## NbPt2Se4Te2 (space group Cm), +1% [010] uniaxial strain, lateral dimensions fixed
r2SCAN+rVV10 results
average distance from each atom to its closest neighbor: 2.551 Å
minimum first-shell distance around Se: 2.445 Å
maximum distance from Se to its first-shell neighbors: 2.674 Å

## AgIn4I5 (space group R-3m)
HSE06 results
elastic stiffness coefficient c44: 8.53 GPa

## PbZnSTe (space group R3m), at 0.5 GPa
HSE06 results
calculated E_gap: 0.32 eV

## Au2AlF5 (space group Immm)
PET-MAD-S 1.6 (machine-learned potential) results
lowest ω_opt(Γ) (< 0 if imaginary): 34.58 cm-1

## NpOSe (space group P4/nmm), +0.8% uniaxial strain parallel to [100]
TASK results
net spin moment: 1.00 μB/atom

## Ba6MgCu (space group I4/mmm)
PET-OMat-S (machine-learned potential) results
volume: 49.9 Å³/atom

## Mg2GdAu (space group I4/mmm)
HSE06 results
net spin moment: 0.00 μB/atom

## Tl2VI5Br (space group I4mm), on the lattice of Cs2VI5Br
LDA results
net spin moment: 0.11 μB/atom